First-principles data

Si(111), with one Cl on each top Si atom, etch step (*Si)2SiCl2 + F(g) → (*Si)SiCl2F + *Si• (F• breaking the Si-Si back bond; once the site has reacted with 1 Cl2), 1.15 nm² cell by r²SCAN+rVV10 (remark: an adsorbed atom starts beneath the surface; includes the strain of a crowded layer; other bonds change too) => change in zero-point energy from the separated reactants to the product 0.06 eV
bare Si(001)-2×1 surface, reaction SiCl2(g) → SiCl2* (addition to dangling bonds; the Si atom bridges the two sites) at neighbouring atoms of two dimers in one row (bare Ge and bare Ge), 2.36 nm² surface cell by r²SCAN+rVV10 (remark: a state with two lone dangling bonds may have a lower, spin-polarized form) => zero-point correction to ΔE_rxn, from the separated reactants to the product 0.07 eV
a-BN (sp²), reaction B-N + HF → B-F + H-N of one molecule with one B-N bond, at one 1.51 Å bond selected for low product energy, attacked B coordinated by 3 N, leaving N by 3 B, B–N–B angles of 105° and 135° to the breaking bond by r²SCAN+rVV10 (remark: the glass is a bond-switching model; the molecule splits at another bond first) => ZPE correction to the reaction energy (from the gas-phase molecule and pristine glass) 0.16 eV
bare anatase TiO2(001), etch step HF(g) → F (on 1 Ti) + H (on 1 O) (HF splitting its H-F bond, starting over Ti and O), 1.28 nm² cell by r²SCAN+rVV10 => change in zero-point energy from the separated reactants to the product 0.11 eV
amorphous SiO₂ with 4.1 × 10¹⁴ Si-CH₃ groups/cm², etch step (*O)3Si(CH3) + HCl(g) → (*O)2SiCl(CH3) + *OH (HCl breaking the Si-O back bond), reaction site: Si, initial bonds to O: 1.62, 1.64 and 1.67 Å, to C: 1.85 Å, bond broken: 1.62 Å, cell area: 1.45 nm² by r²SCAN+rVV10 (remark: may include the release of crowding strain; one patch of a glass that a learned potential made; one site of one small amorphous model) => zero-point vibrational energy (ZPVE) contribution to the reaction energy from isolated reactants to product 0.10 eV
Nb(110) with 3.3 Cl/nm² on the terrace, etch step *NbOCl + *Cl → NbOCl2(g) (the Nb is an adatom, and takes Cl from the terrace), 1.23 nm² surface cell by r²SCAN+rVV10 (remark: the open-shell product is less sure) => ZPE correction to ΔE_r to the separated products -0.04 eV
fluorinated β-Ga2O3(010), with 11.6 F per nm², ligand transfer F* + TiCl4 → Cl* + TiFCl3, which hands Cl to a top Ga atom (originally bonded to 3 F and 2 O; already with 1 Cl in place of as many F), 1.37 nm² cell by r²SCAN+rVV10 (remark: the ligand ends on another atom; the surface is metastable, as it has a lower form) => ZPE(separated products) − ZPE(separated reactants) 0.00 eV
Ru(0001) with 4.0 F/nm² on the terrace, etch step *RuO2F + *F → RuO2F2(g) (the Ru is an adatom, and takes F from the terrace), 1.01 nm² surface cell by r²SCAN+rVV10 => ZPE correction to ΔE_r to the separated products 0.00 eV
glassy Si₃N₄, reaction Si-N + HCl → Si-Cl + H-N of one molecule with one Si-N bond, for one representative 1.8 Å Si–N bond, attacked Si coordinated by 4 N, leaving N by 3 Si, at 100° and 135° to the breaking bond by r²SCAN+rVV10 (remark: a learned potential made the glass; other bonds change too; the molecule splits at another bond first) => ZPE correction to the reaction energy (from the gas-phase molecule and pristine glass) 0.18 eV
otherwise H-covered 4H-SiC(11-20), reaction Br* + H* → HBr(g) (recombinative desorption) at two bonded surface atoms (Si-Br and C-H), 1.07 nm² cell by r²SCAN+rVV10 => ZPE correction to the reaction energy, with separated products as the final state -0.18 eV
glassy Al₂O₃, reaction Al-O + HCl → Al-Cl + H-O of one molecule with one Al-O bond, for one representative 1.77 Å Al–O bond, attacked Al coordinated by 5 O, leaving O by 3 Al, at 130° and 134° to the breaking bond by r²SCAN+rVV10 (remark: a learned potential made the glass; other bonds change too; the molecule falls apart with no barrier; the attacked bond doesn't fully break; counted from a lower form of the glass) => ZPE correction to the reaction energy (from the gas-phase molecule and pristine glass) 0.20 eV
Co(0001) with 7.1 Cl/nm² on the terrace, etch step *CoCl2 + *Cl → CoCl3(g) (the Co is an adatom, and takes Cl from the terrace), 0.84 nm² surface cell by r²SCAN+rVV10 (remark: the open-shell product is less sure) => ZPE correction to ΔE_r to the separated products -0.03 eV
clean (001) facet of monoclinic WO₃, reaction SiMe3(NMe2) → SiMe3* + NMe2* (dissociative adsorption), 1.08 nm² surface cell by r²SCAN+rVV10 (remark: a structure isn't fully relaxed) => zero-point correction to ΔE_rxn, from the separated reactants to the product 0.01 eV
hydroxylated monoclinic HfO₂(-111) surface with terminal and bridging OH densities of 2.3 and 2.3 nm⁻², respectively, reaction O-H* + SiCl4 → O-SiCl3* + HCl (first ligand exchange), 1.31 nm² surface cell by r²SCAN+rVV10 => ZPE contribution to the overall reaction energy, with reactants and products both at infinite separation -0.09 eV
(OH + H)/GaN(10-10) (1 OH per top Ga site, 1 H per top N site), etch step *NH + HCl(g) → Cl (on 1 Ga) + *NH-H (HCl splitting its H-Cl bond), 0.99 nm² surface cell by r²SCAN+rVV10 => zero-point vibrational energy (ZPVE) contribution to the reaction energy from isolated reactants to product 0.14 eV
H/Ge(100)-(2×1) with H-Ge-Ge-H dimers, etch step F2(g) → F (on a further Ge) + F (on the site's own Ge), with none of the surface's bonds parted (the first reaction of F2 near the Ge-Ge back bond of (*Ge)2GeF2; once the site has reacted with 1 HF), 1.28 nm² surface cell by r²SCAN+rVV10 => zero-point vibrational energy (ZPVE) contribution to the reaction energy from isolated reactants to product 0.02 eV
clean GaAs(001) beta2(2x4), reaction 2 As (top layer) → As2(g) + a dimer vacancy (desorption of a group V dimer) at the two atoms of one dimer (bare As and bare As), one of the top dimers, in-plane cell area 2.55 nm² by r²SCAN+rVV10 (remark: for the first to leave a perfect terrace) => ZPE correction to the reaction energy, with separated products as the final state -0.04 eV
Ir(111) with 3.9 F/nm² on the terrace, etch step *IrF5 + *F → IrF6(g) (the Ir is an adatom, and takes F from the terrace), 1.02 nm² surface cell by r²SCAN+rVV10 (remark: the open-shell product is less sure) => ZPE correction to ΔE_r to the separated products 0.03 eV
clean w-ZnO(10-10), ligand transfer O* + BBr3 → O-BBr2* + Br*, which hands Br to a top Zn atom (originally bonded to 3 O), 1.34 nm² surface cell by r²SCAN+rVV10 => change in zero-point energy from the separated reactants to the product 0.03 eV
(0001) surface of AlN, hydrogen-terminated away from the reaction site, reaction H2(g) + Cl* → H* + HCl(g) (exchange with a surface group; the molecule's H atom bonds to the surface group's Cl atom, and the rest of the molecule stays on the surface) at a surface Al atom, fractional H surface coverage 0.75, Al-H at a neighbouring site, slab supercell with 1.00 nm² surface area per side by r²SCAN+rVV10 => ZPE contribution to the overall reaction energy, with reactants and products both at infinite separation 0.06 eV
Mo(110) with 0.9 Cl/nm² on the terrace, etch step *Mo + *Cl → MoCl(g) (the Mo is an adatom, and takes Cl from the terrace), 1.12 nm² surface cell by r²SCAN+rVV10 (remark: the open-shell product is less sure) => ZPE correction to ΔE_r to the separated products -0.05 eV
glassy GeO₂, reaction Ge-O + HF → Ge-F + H-O of one molecule with one Ge-O bond, representative scissile bond of 1.75 Å, attacked Ge center 4-fold coordinated by O, departing O 2-fold by Ge with a bond angle of 132° by r²SCAN+rVV10 (remark: a learned potential made the glass; the attacked bond doesn't fully break) => ZPE correction to the reaction energy (from the gas-phase molecule and pristine glass) 0.10 eV
clean MgO(100), etch step *OH + *OH → *O + H2O(g) (H2O forming from OH and a neighbouring OH; once the site has reacted with 2 HF), 1.41 nm² surface cell by r²SCAN+rVV10 (remark: the initial surface may have a lower form) => zero-point correction to the reaction energy (to the separated products) -0.07 eV
W(110) with 0.9 F per nm² on its terrace, etch step *WO + *F → WOF(g) (the W is an adatom, and takes F from the terrace), 1.13 nm² cell by r²SCAN+rVV10 (remark: the open-shell product is less sure) => ZPE correction to ΔE_r to the separated products -0.05 eV